DFT results

## Si(110) with adsorbed H covering the rest of the surface, band of the bend of SiH bonded to Si (one mode per cell) at the reacting site after the step Si2H5* → SiH* + SiH4(g) (at two bonded surface atoms (Si-Si2H5 and Si-H)), cell area 1.3 nm²
r2SCAN+rVV10 results
remark: the product may have lower forms
harmonic vibrational wavenumber ν̃: 556 cm⁻¹
ω_harm (D in place of H): 425 cm⁻¹